DFT results

1. Fe5 Ni3 in Cmmm: r²SCAN E_f -0.05 eV/atom
2. Cd1 Cu2 Se2 Si1 Te2 in Fmm2, (010) surface, terminated by half a plane of Cu over Te, from the bulk band edges: HSE06 electron affinity (EA) 4.36 eV
3. La4 N2 S1 Se2 in C2/m, (010) surface, terminated by La4 N2 S1 Se2 over La4 N2 S1 Se2: r²SCAN γ_surf 1.03 J m-2
4. strontium pyroniobate (Sr2Nb2O7) in Cmc21, (010) surface, terminated by O over Sr, O and Nb, from the bulk band edges: HSE06 valence band maximum below the vacuum level 7.63 eV
5. N1 Zr4 in Cmce, (001) surface, terminated by half a plane of N over Zr: r²SCAN work function Φ 4.24 eV
6. In1 Li1 Mg2 Se4 in Pmn21, Zn_In: r2SCAN+rVV10 with HSE06 band edges (remark: further charges may be stable) number of unpaired electrons in the 0 charge state 1, number of unpaired electrons in the -1 charge state 0.00
7. beta-gallium oxide in C2/m, C_O–Zr_Ga center: r²SCAN lowest energy found relative to the nearest-neighbour configuration for defects 3.64 Å apart in charge state -1 -0.23 eV
8. ferroelectric orthorhombic hafnium oxide, F_O–Sr_Hf center: PBE0 (remark: the host may rearrange around F_O–Sr_Hf(+1)) E(-1/+1) - E_VBM 1.41 eV
9. C12H10Cl3N2Sb in P-1, (1-10) surface, terminated by H over Cl, from the bulk band edges: HSE06 valence band maximum below the vacuum level 6.18 eV
10. NaGa(NH2)4 in P21/c, (010) surface, ending in 2 H (out of N6H4) over N (out of NaGaNH2), 2 H, H, NaGaH2 (out of NaGaNH2), H, N6H2 (out of N6H4), H and NaGaNH2: r2SCAN+rVV10 γ_surf 0.25 J m-2
11. CoAl2O4 in Fd-3m, (110) surface, ending in half a plane of Al over O, from the bulk band edges: r2SCAN+U valence band maximum below the vacuum level 6.25 eV
12. Ca1 Si1 Zn1 in P63/mmc, (10-10) surface, terminated by 2 Ca over ZnSi and, on the other side, terminated by ZnSi over ZnSi: r²SCAN mean surface energy γ 1.37 J m-2, average isotropic surface stress (positive = tensile) 1.0 N/m
13. Mg4ZnO5 in C2/m, N on O's site, site 4i at 0.4 0 0.1: r2SCAN with HSE06 band edges E(-1/0) - E_VBM 2.14 eV, E_CBM - E(-1/0) 3.26 eV
14. Cd4 Se3 Te1 in Pmm2, Te_i: HSE06 (remark: further charges may be stable) E(0/+2) - E_VBM 0.56 eV, E_CBM - E(0/+2) 0.72 eV
15. Ag2ZnSiS4 in Pmn21, P on Si's site: r2SCAN with HSE06 band edges photoluminescence linewidth at room temperature for recombination of a valence-band hole with the defect in charge state -1 0.50 eV
16. bixbyite indium oxide, As_i diffusion, +5 charge state: HSE06 (remark: r2SCAN's barrier changed by -0.31 eV from the smaller supercell to the larger, so it may not be converged in the cell's size; In r2SCAN a form with the displaced host atom further from the guest, or the host further rearranged, lies up to 0.2 eV below the lowest compact form) migration barrier in all three dimensions 1.26 eV
17. Al1 As3 In2 in I-4m2, Sn_In: HSE06 E(0/+1) - E_VBM 1.12 eV, E_CBM - E(0/+1) 0.00 eV
18. CaPdTeO6 in P-31c, (10-10) surface, ending in Pd (out of PdTe) over half a plane of O, half a plane of O, Te (out of PdTe) and Ca2O4: r²SCAN γ_surf 1.52 J m-2
19. Cd1 Mg4 S5 in I-4m2, Tb_Cd, under the most favorable growth conditions for the defect: r2SCAN with HSE06 band edges (remark: further charges may be stable) ΔE_f(q = +1) with the Fermi energy at the VBM -1.28 eV, ΔE_f(q = -1) with the Fermi energy at the VBM 6.04 eV
20. B4 Ge1 O9 Rb2 in P21, (100) surface, terminated by O (out of BO) over B, O, O, BO, O, 2 O, BO, B (out of BO) and Rb3Ge2O2, from the bulk band edges: r²SCAN valence band maximum below the vacuum level 6.51 eV
21. orthorhombic-I zirconia in Pbca, (010) surface, terminated by O over Zr, O and O: r²SCAN shift of the outer O atoms toward the vacuum, relative to the slab midplane -0.01 angstrom
22. Sn2 Tm1 Zn1 in P4/nmm, (001) surface, terminated by half a plane of Sn over Tm: r²SCAN γ_surf 0.99 J m-2
23. Cd1 Cu2 S1 Se3 Sn1 in Cm, N_S: r2SCAN with HSE06 band edges E(-1/0) - E_VBM 0.04 eV, E_CBM - E(-1/0) 0.70 eV
24. Mg4VN4 in P-1, (010) surface, ending in Mg over Mg and 2 N: r²SCAN calculated E_g,surf 0.25 eV